Simulation summary

Sc₆NiRu₂Ir₃ intermetallic [No. 12]
functional: vdW-DF3-opt2
remark: doubtful: it includes the strain energy of another functional's geometry
mixing enthalpy with respect to P4/mmm Sc₂RuIr and P4/mmm Sc₂NiIr: -18.40 meV/atom